Computed values

thermal atomic layer deposition of Ru on Ru(10-11) using RuCp2 and NH3, doses: 10 Pa for 2 s then 100 Pa for 10 s, with 5 s purges / a mean-field microkinetic model on rev-vdW-DF2 (worse than guessing on published processes) (remark: this model missed its lab check; the model has no sink for the precursor's carbon, so any that stays limits growth; rests on which adsorbates are assumed to crowd each other; the precursor may go on decomposing, so the real window may end far lower; the film may be impure) / T_low of the atomic layer deposition window, scanned from 50 to 400 °C: 400 °C